Computed values

DFT (PBEsol) gives the band of the O-H stretch of OH bonded to Si (2 modes per cell) at the reacting site before the step O-H* + SiMe3(OEt) → O-SiMe2(OEt)* + CH4 on amorphous SiO2 slab bearing 4.1 OH per square nanometer of surface (1.5 nm² cell) (remark: not checked against measurements; one small patch, and a learned potential made the glass; rough, from few k-points) an infrared intensity (per cell, summed over both in-plane directions) of 160 km/mol.